formula; space group; case; theory; remark; result
MoSi2-type Ti2Zn; -; -; HSE06; without LO-TO splitting; highest-frequency Γ mode without LO–TO splitting 304 cm⁻¹
HfAgZn; P4/nmm; -; PBEsol; -; electrical resistivity at 300 K 24 μΩ cm
Sn4SSeTe2; R3m; +2.4% biaxial strain in the (11-20) plane; PET-OMat-S (machine-learned potential); doubtful: the cells may differ in a second way, such as a distortion that only some of them made, so their differences needn't come from the stated change; frequency of the lowest Γ-point optical mode (negative values denote imaginary frequencies) 30.49 cm⁻¹
NbAu2; Immm; -; r2SCAN; -; "average DOS within approximately ±0.2 eV of the Fermi level 0.476 states/eV per atom; mean magnitude of the group velocity on the Fermi surface 4.335 10⁵ m/s; direction-averaged Drude plasma frequency 4.356 eV; orientation-averaged ρλ product 16.79 10⁻¹⁶ Ω m²"
Pd7Sb; Fm-3m; -; SOGGA; without LO-TO splitting; highest-frequency Γ mode without LO–TO splitting 233 cm⁻¹
RbBaP; P63/mmc; -; r2SCAN; -; hole conductivity effective mass (directional harmonic mean) 0.273 mₑ
Ga4B2N4AsP; Cm; -; PBEsol; -; calculated minimum direct energy gap 0.938 eV
fluorite-type PtSn2; Fm-3m; -; BEEF-vdW; -; frequency of the lowest Γ-point optical mode (negative values denote imaginary frequencies) 116.8 cm⁻¹
Zr2TiAu; P4/mmm; +1.6% biaxial strain in the (100) plane; EAM (force field); -; "total energy per atom referenced to zero strain 5.007 meV/atom; ⟨σ_∥⟩ (tension positive) 2.398 GPa"
Cu2Al2SeS3; C2; -1% uniaxial strain along [010]; SOGGA; -; "total energy per atom referenced to zero strain 0.362 meV/atom; uniaxial stress σ (positive in tension) -0.578 GPa"
Ir2AgAuSn8; I4/mmm; +4.5% shear strain between [001] and [100]; rMS-RPBEl; -; average DOS within approximately ±0.4 eV of the Fermi level 0.413 states/eV per atom
strontium disulfide; Immm; -; r2SCAN; -; formation energy -1.6 eV per atom